Crystal	Case	Theory	Remark	Zn-S bond length of the newly formed bond in the product [angstrom]
Ge(100)-2×1 covered by SH and H (one each per dimer), same-side SH arrangement along the dimer row	reaction S-H* + ZnEt2 → S-ZnEt* + C2H6 (first ligand exchange), surface cell area 1.28 nm²	r2SCAN+rVV10	-	2.21
zinc-blende ZnS(110) covered with one H$_{2}$S per outermost Zn, of which one third are split into SH and H	reaction S-H* + ZnEt2 → S-ZnEt* + C2H6 (first ligand exchange), surface cell area 1.22 nm²	r2SCAN+rVV10	the reference surface relaxed to a lower form	2.37